DFT results

According to scalar-relativistic CCSD(T), an isolated pair of neutral As and Te atoms (lowest electronic state found, relative to the separate atoms) (remark: not checked against measurements) has an interaction energy at a separation of 0.8 Å of 513.3 eV, an interaction energy at a separation of 0.9 Å of 313.7 eV, an interaction energy at a separation of 1 Å of 196.3 eV, an interaction energy at a separation of 1.1 Å of 126.3 eV, an interaction energy at a separation of 1.2 Å of 83.02 eV and an interaction energy at a separation of 1.3 Å of 54.93 eV.